am-InGaZnO$_4$, O atom (bonded to 1 In, 1 Ga and 1 Zn; 2.49 Å from the defect) at interstitial H (charge -1; as a hydroxyl; nearest metals Zn at 2.6 Å, Zn at 2.7 Å, In at 2.7 Å, Ga at 3.1 Å and Ga at 3.3 Å) by r2SCAN (remark: not checked against measurements; a learned potential made the glass; metals trap two of the electrons, and in HSE06 such forms are almost never as stable as charge +1; includes a lasting rearrangement of the glass; without the cell's charged background, about 0.2 eV higher per unit of positive charge; with the core hole its sign may differ) → O 1s BE shift (initial state only) vs. mean O BE of the defect-free film -0.05 eV, ΔE$_B$(O 1s, initial state) with respect to the same site in the defect-free cell -0.01 eV